Computed values

cubic Hf6NiPt (space group Pm-3)
functional: DFT (PBEsol)
calculated band gap: 0.00 eV

trigonal AcAgTeO6 (space group P312)
functional: HSE06 hybrid DFT
remark: doubtful: a missing or small moment may come from starting with too little spin, or none
calculated band gap: 0.00 eV